With r2SCAN+rVV10, we obtain for a Ge dangling bond (backed by three O) near the interface of GeO2 on Ge(001) (3.7 Å into the amorphous GeO2 from interface 2, total charge 0, reaction: Ge-H + HCl → Ge-Cl + H2) (remark: one path at one site in one model; an end point may not be fully relaxed; the reactants have a lower arrangement; not checked against measurements) an E_IS − [E(neutral passivated site) + E(HCl, gas)] of -0.43 eV.